First-principles data

1. amorphous SiO2 with 4.1 OH per nm², reaction O-H* + AlMe3 → O-AlMe2* + CH4 (AlMe3 = trimethylaluminium) at a full inhibitor layer of bis(dimethylamino)dimethylsilane (bound by SiMe2(NMe2)2 + H* → SiC4H12N* + C2H7N; 2.1 per nm²), less one molecule per cell,, 1.45 nm² cell: rev-vdW-DF2//r²SCAN+rVV10 (remark: not checked against measurements; one patch of a glass that a learned potential made; the reference layer relaxed to a lower form; the slab has a lower form) ΔE$_{TS}$ (vs. separated reactants) -0.27 eV, activation barrier from the adsorbed state 0.74 eV, ΔE$_{TS}$ = E$_{TS}$(with inhibitor) − E$_{TS}$(without inhibitor), best site on each surface 0.52 eV, reaction energy to the adsorbed products, relative to the separated reactants -1.95 eV, reaction energy to the fully separated products, referenced to the separated reactants -1.80 eV